1. AgBS2 in I-42d: r2SCAN shifted to the HSE06 gap refractive index at long wavelengths 2.60, electronic permittivity 6.74, refractive index at 589 nm 2.73, birefringence at long wavelengths 0.097, birefringence at 589 nm 0.106, Abbe number 17
2. Bi6TiV2O16 in C2: r2SCAN shifted to the HSE06 gap refractive index at long wavelengths 2.29, electronic permittivity 5.23, refractive index at 589 nm 2.37, birefringence at long wavelengths 0.073, birefringence at 589 nm 0.082, Abbe number 20
3. Cs2RbKBr4 in P2/m: r2SCAN+rVV10 shifted to the HSE06 gap refractive index at long wavelengths 1.62, electronic permittivity 2.62, refractive index at 589 nm 1.64, birefringence at long wavelengths 0.003, birefringence at 589 nm 0.003, Abbe number 38
4. CsCmTe$_{2}$ in R-3m: r2SCAN+rVV10 shifted to the HSE06 gap refractive index at long wavelengths 2.52, electronic permittivity 6.35, refractive index at 589 nm 2.92, birefringence at long wavelengths 0.159, birefringence at 589 nm 0.488, onset of direct absorption at 1 per μm 2.16 eV